Calculated properties

Within r2SCAN, ordered Ga0.6Al0.4As0.8Sb0.2 [R3m, no. 160] (remark: without LO-TO splitting) is found to have a maximum zone-center phonon frequency (no LO-TO splitting) of 383 cm^-1.
Within PET-MAD-S 1.6 (machine-learned potential), Mg2V2O7 [C2/m] is found to have a Voigt–Reuss–Hill shear modulus of 41.43 GPa, an aggregate Young's modulus Y (VRH) of 110.2 GPa, a polycrystalline Poisson's ratio ν (Hill average) of 0.330, a longitudinal sound velocity vl (polycrystalline) of 7.058 km/s, an aggregate shear-wave velocity VS of 3.557 km/s and an elastic Debye temperature θD of 517.2 K.
Within HSE06, InPS2Se2 [C2] is found to have a calculated direct band gap of 3.068 eV.
Cu2Al7 [P-31m, no. 162] was studied in PET-OMat-S (machine-learned potential), where its softest optical mode frequency at q = 0 (negative if unstable) equals 106.5 cm^-1.